transition-state theory with Eckart tunneling on PBE0-D3(BJ)//ωB97X-D3(BJ) predicts that the gas-phase ligand exchange TaI5 + SiH2Cl2 → TaClI4 + SiH2ClI (remark: not checked against measurements) has a log10 of the high-pressure-limit rate constant (cm³ molecule⁻¹ s⁻¹) at 100 °C of -23.9, a log10 of the high-pressure-limit rate constant (cm³ molecule⁻¹ s⁻¹) at 200 °C of -22.1, a log10 of the high-pressure-limit rate constant (cm³ molecule⁻¹ s⁻¹) at 300 °C of -20.9 and a log10 of the high-pressure-limit rate constant (cm³ molecule⁻¹ s⁻¹) at 400 °C of -20.0.
transition-state theory with Eckart tunneling on ωB97M-V//ωB97X-D3(BJ) gives the reaction of NbCl5 with H2O2 to form Nb(OOH)Cl4 and HCl in the gas phase (remark: this method missed its lab check on rates) a log10 of the high-pressure-limit rate constant (cm³ molecule⁻¹ s⁻¹) at 100 °C of -16.6, a log10 of the high-pressure-limit rate constant (cm³ molecule⁻¹ s⁻¹) at 200 °C of -16.0, a log10 of the high-pressure-limit rate constant (cm³ molecule⁻¹ s⁻¹) at 300 °C of -15.6 and a log10 of the high-pressure-limit rate constant (cm³ molecule⁻¹ s⁻¹) at 400 °C of -15.3.
transition-state theory with Eckart tunneling on ωB97M-V//ωB97X-D3(BJ) predicts that the gas-phase ligand exchange Ir(MeCp)(cod) + AlH3 → IrH(cod) + AlH2(MeCp) (cod: 1,5-cyclooctadiene) (remark: not checked against measurements; in ωB97M-V at 300 °C it's limited by the products' separation, so only an upper bound; one step's saddle wasn't found in DFT) has a log10 of the high-pressure-limit rate constant (cm³ molecule⁻¹ s⁻¹) at 100 °C of -27.8, a log10 of the high-pressure-limit rate constant (cm³ molecule⁻¹ s⁻¹) at 200 °C of -23.2, a log10 of the high-pressure-limit rate constant (cm³ molecule⁻¹ s⁻¹) at 300 °C of -20.2 and a log10 of the high-pressure-limit rate constant (cm³ molecule⁻¹ s⁻¹) at 400 °C of -18.2.
transition-state theory with Eckart tunneling on ωB97M-V//ωB97X-D3(BJ) gives the gas-phase addition pathway from WO<sub>2</sub>Cl<sub>2</sub> + NH<sub>3</sub> to WO(NH<sub>2</sub>)(OH)Cl<sub>2</sub> (remark: not checked against measurements; may be far slower at low pressure) a log10 of the high-pressure-limit rate constant (cm³ molecule⁻¹ s⁻¹) at 100 °C of -23.2, a log10 of the high-pressure-limit rate constant (cm³ molecule⁻¹ s⁻¹) at 200 °C of -21.3, a log10 of the high-pressure-limit rate constant (cm³ molecule⁻¹ s⁻¹) at 300 °C of -19.9 and a log10 of the high-pressure-limit rate constant (cm³ molecule⁻¹ s⁻¹) at 400 °C of -18.9.
transition-state theory with Eckart tunneling on PW6B95-D3(BJ)//ωB97X-D3(BJ) predicts that the gas-phase reaction MoO2Br2 + SiH(OSiH3)3 → MoH(O)(OSi(OSiH3)3)Br2 (second reactant: a molecular model of a hydride; surface modeled: silica) (remark: not checked against measurements) has a log10 of the high-pressure-limit rate constant (cm³ molecule⁻¹ s⁻¹) at 100 °C of -24.6, a log10 of the high-pressure-limit rate constant (cm³ molecule⁻¹ s⁻¹) at 200 °C of -22.9, a log10 of the high-pressure-limit rate constant (cm³ molecule⁻¹ s⁻¹) at 300 °C of -21.7 and a log10 of the high-pressure-limit rate constant (cm³ molecule⁻¹ s⁻¹) at 400 °C of -20.9.
transition-state theory with Eckart tunneling on ωB97M-V//ωB97X-D3(BJ) gives the gas-phase oxidative addition Rh(acac)(CO) + NH3 → RhH(acac)(NH2)(CO) (acac: acetylacetonate) (remark: this method missed its lab check on rates; may be far slower at low pressure; the pair may be trapped as a complex) a log10 of the high-pressure-limit rate constant (cm³ molecule⁻¹ s⁻¹) at 100 °C of -14.5, a log10 of the high-pressure-limit rate constant (cm³ molecule⁻¹ s⁻¹) at 200 °C of -14.3, a log10 of the high-pressure-limit rate constant (cm³ molecule⁻¹ s⁻¹) at 300 °C of -14.2 and a log10 of the high-pressure-limit rate constant (cm³ molecule⁻¹ s⁻¹) at 400 °C of -14.0.
transition-state theory with Eckart tunneling on ωB97M-V//ωB97X-D3(BJ) gives the gas-phase protolysis MoF6 + HN(CH3)2 → Mo(N(CH3)2)F5 + HF (remark: this method missed its lab check on rates) a log10 of the high-pressure-limit rate constant (cm³ molecule⁻¹ s⁻¹) at 100 °C of -21.9, a log10 of the high-pressure-limit rate constant (cm³ molecule⁻¹ s⁻¹) at 200 °C of -20.3, a log10 of the high-pressure-limit rate constant (cm³ molecule⁻¹ s⁻¹) at 300 °C of -19.3 and a log10 of the high-pressure-limit rate constant (cm³ molecule⁻¹ s⁻¹) at 400 °C of -18.5.
transition-state theory with Eckart tunneling on PW6B95-D3(BJ)//ωB97X-D3(BJ) gives the gas-phase silylation MoHCp(CO)3 + SiH4 → Mo(SiH3)Cp(CO)3 + H2 (remark: not checked against measurements; part of the path wasn't followed, so the barrier may be higher) a log10 of the high-pressure-limit rate constant (cm³ molecule⁻¹ s⁻¹) at 100 °C of -38.7, a log10 of the high-pressure-limit rate constant (cm³ molecule⁻¹ s⁻¹) at 200 °C of -33.2, a log10 of the high-pressure-limit rate constant (cm³ molecule⁻¹ s⁻¹) at 300 °C of -29.6 and a log10 of the high-pressure-limit rate constant (cm³ molecule⁻¹ s⁻¹) at 400 °C of -27.0.
transition-state theory with Eckart tunneling on PBE0-D3(BJ)//ωB97X-D3(BJ) (ωB97X-V for some structures) predicts that the gas-phase ligand exchange WOF4 + Si2H6 → WH(O)F3 + SiH3SiH2F (remark: not checked against measurements) has a log10 of the high-pressure-limit rate constant (cm³ molecule⁻¹ s⁻¹) at 100 °C of -25.5, a log10 of the high-pressure-limit rate constant (cm³ molecule⁻¹ s⁻¹) at 200 °C of -23.1, a log10 of the high-pressure-limit rate constant (cm³ molecule⁻¹ s⁻¹) at 300 °C of -21.5 and a log10 of the high-pressure-limit rate constant (cm³ molecule⁻¹ s⁻¹) at 400 °C of -20.3.
transition-state theory with Eckart tunneling on r2SCAN-D4//ωB97X-D3(BJ) predicts that the gas-phase oxidative addition CoCp(CO) + CH3OH → CoH(CH3O)Cp(CO) (remark: the same calculation in ωB97M-V missed its lab check on rates; needs a change of spin, so may be far slower; may be far slower at low pressure) has a log10 of the high-pressure-limit rate constant (cm³ molecule⁻¹ s⁻¹) for the singlet pathway at 100 °C of -20.6, a log10 of the high-pressure-limit rate constant (cm³ molecule⁻¹ s⁻¹) for the singlet pathway at 200 °C of -19.5, a log10 of the high-pressure-limit rate constant (cm³ molecule⁻¹ s⁻¹) for the singlet pathway at 300 °C of -18.8 and a log10 of the high-pressure-limit rate constant (cm³ molecule⁻¹ s⁻¹) for the singlet pathway at 400 °C of -18.2.
transition-state theory with Eckart tunneling on r2SCAN-D4//ωB97X-D3(BJ) predicts that the gas-phase abstraction Ru(Me-amd)2(CO)2 + H → Ru(CH3NC(CH2)NCH3)(Me-amd)(CO)2 + H2 (Me-amd: N,N'-dimethylacetamidinate) (remark: not checked against measurements) has a log10 of the high-pressure-limit rate constant (cm³ molecule⁻¹ s⁻¹) at 100 °C of -11.4, a log10 of the high-pressure-limit rate constant (cm³ molecule⁻¹ s⁻¹) at 200 °C of -11.3, a log10 of the high-pressure-limit rate constant (cm³ molecule⁻¹ s⁻¹) at 300 °C of -11.2 and a log10 of the high-pressure-limit rate constant (cm³ molecule⁻¹ s⁻¹) at 400 °C of -11.1.
transition-state theory with Eckart tunneling on CCSD(T)//ωB97X-D3(BJ) gives the gas-phase abstraction reaction of InCl<sub>3</sub> with CH<sub>3</sub> to give InCl<sub>2</sub> and CH<sub>3</sub>Cl (remark: this method's rates of abstraction were about tenfold off measurements; its basis overbinds saddles with such heavy atoms, so the barrier is probably too low) a log10 of the high-pressure-limit rate constant (cm³ molecule⁻¹ s⁻¹) at 100 °C of -20.5, a log10 of the high-pressure-limit rate constant (cm³ molecule⁻¹ s⁻¹) at 200 °C of -18.7, a log10 of the high-pressure-limit rate constant (cm³ molecule⁻¹ s⁻¹) at 300 °C of -17.4 and a log10 of the high-pressure-limit rate constant (cm³ molecule⁻¹ s⁻¹) at 400 °C of -16.5.